lead vanadium fluoride (PbVF₇) (Pm, No. 6) by r²SCAN+U, of the electrons alone => refractive index 1.813, birefringence 0.049